{"formula": "C17H20O", "sg": "Cc", "xc": "r²SCAN+rVV10", "slope of E_g versus pressure [meV/GPa]": -65.3, "calculated band gap volume deformation potential [eV]": 0.70, "calculated dE_g^dir/d ln V [eV]": 0.58, "bulk modulus (K) [GPa]": 10.7}
{"formula": "Mn2 O8 Ti3", "sg": "C2/m", "xc": "r²SCAN+U", "slope of E_g versus pressure [meV/GPa]": -17.9, "calculated band gap volume deformation potential [eV]": 2.73, "calculated dE_g^dir/d ln V [eV]": 2.84, "log-log slope of magnetic moment versus volume": 0.07, "bulk modulus (K) [GPa]": 152}
{"formula": "B1 K1 Li2 O3", "sg": "Pnma", "xc": "r2SCAN", "slope of E_g versus pressure [meV/GPa]": 105, "calculated band gap volume deformation potential [eV]": -5.32, "calculated dE_g^dir/d ln V [eV]": -5.31, "bulk modulus (K) [GPa]": 50.7}
{"formula": "Ag1 I3 Rb2", "sg": "Pnma", "xc": "r²SCAN+rVV10", "slope of E_g versus pressure [meV/GPa]": 76.9, "calculated band gap volume deformation potential [eV]": -1.15, "calculated dE_g^dir/d ln V [eV]": -1.04, "bulk modulus (K) [GPa]": 15.0}
{"formula": "Ba1 La2 O7 Sc2", "sg": "P4_2/mnm", "xc": "r2SCAN", "slope of E_g versus pressure [meV/GPa]": 16.6, "calculated band gap volume deformation potential [eV]": -2.34, "calculated dE_g^dir/d ln V [eV]": -1.94, "bulk modulus (K) [GPa]": 142}
{"formula": "davanite (K2TiSi6O15)", "xc": "r2SCAN", "slope of E_g versus pressure [meV/GPa]": 49.8, "calculated band gap volume deformation potential [eV]": -3.33, "calculated dE_g^dir/d ln V [eV]": -3.17, "bulk modulus (K) [GPa]": 66.9}
{"formula": "La2MgVO6", "sg": "P21/c", "xc": "r²SCAN+U", "slope of E_g versus pressure [meV/GPa]": -10.8, "calculated band gap volume deformation potential [eV]": 1.67, "calculated dE_g^dir/d ln V [eV]": 1.69, "log-log slope of magnetic moment versus volume": 0.41, "bulk modulus (K) [GPa]": 155}
{"formula": "O2 S22 Sr6 V9", "sg": "P-1", "xc": "r2SCAN", "slope of E_g versus pressure [meV/GPa]": 10.1, "calculated band gap volume deformation potential [eV]": -0.51, "calculated dE_g^dir/d ln V [eV]": -0.57, "log-log slope of magnetic moment versus volume": 0.38, "bulk modulus (K) [GPa]": 50.6}
{"formula": "O4 P1 Sc1", "sg": "Cmcm", "xc": "r2SCAN", "slope of E_g versus pressure [meV/GPa]": 16.1, "calculated band gap volume deformation potential [eV]": -1.54, "calculated dE_g^dir/d ln V [eV]": -0.59, "bulk modulus (K) [GPa]": 95.6}
{"formula": "In1 S3 Si1", "sg": "P-31m", "xc": "r²SCAN+rVV10", "slope of E_g versus pressure [meV/GPa]": -54.3, "calculated band gap volume deformation potential [eV]": 1.46, "calculated dE_g^dir/d ln V [eV]": -0.64, "bulk modulus (K) [GPa]": 26.8}
{"formula": "ABW-type CsAlSiO4", "xc": "r2SCAN", "slope of E_g versus pressure [meV/GPa]": 144, "calculated band gap volume deformation potential [eV]": -7.03, "calculated dE_g^dir/d ln V [eV]": -7.03, "bulk modulus (K) [GPa]": 48.7, "experiment": "bulk modulus 42 GPa (ABW framework type zeolite, orthorhombic, 298 K, third-order Birch-Murnaghan fit, synchrotron powder X-ray diffraction)"}
{"formula": "Nb2 Pt3 S8", "sg": "Pbam", "xc": "r2SCAN", "slope of E_g versus pressure [meV/GPa]": -75.0, "calculated band gap volume deformation potential [eV]": 2.19, "calculated dE_g^dir/d ln V [eV]": 1.65, "bulk modulus (K) [GPa]": 29.2}
{"formula": "Sn1 Te6 Ti1", "sg": "C2/m", "xc": "r²SCAN+rVV10", "slope of E_g versus pressure [meV/GPa]": -90.9, "calculated band gap volume deformation potential [eV]": 2.01, "calculated dE_g^dir/d ln V [eV]": 1.25, "bulk modulus (K) [GPa]": 22.1}
{"formula": "C8H10N2O3", "sg": "Cc", "xc": "r²SCAN+rVV10", "slope of E_g versus pressure [meV/GPa]": -119, "calculated band gap volume deformation potential [eV]": 1.32, "calculated dE_g^dir/d ln V [eV]": 1.32, "bulk modulus (K) [GPa]": 11.1}
{"formula": "C10H10Ag3N3O12S2", "sg": "Pc", "xc": "r²SCAN+rVV10", "slope of E_g versus pressure [meV/GPa]": -60.1, "calculated band gap volume deformation potential [eV]": 1.52, "calculated dE_g^dir/d ln V [eV]": 1.19, "bulk modulus (K) [GPa]": 25.3}
{"formula": "Zr2Ni2GaSb", "sg": "I-42d", "xc": "r2SCAN", "slope of E_g versus pressure [meV/GPa]": 7.2, "calculated band gap volume deformation potential [eV]": -0.99, "calculated dE_g^dir/d ln V [eV]": -0.99, "bulk modulus (K) [GPa]": 136}